Calculated properties

[r2SCAN+U] CuMg2V2O8 (P21/c): volume per atom = 11.1 A^3/atom
[r2SCANh] Ba2Bi2O2Te3 (C2/m): volume per atom = 30.7 A^3/atom